DFT results

Crystal, Symmetry, Functional, Formation energy [eV/atom]
TiCoNi4Al4, Cm, r²SCAN, -0.61
LiAgHgSnS3Te, P1, HSE06, -0.51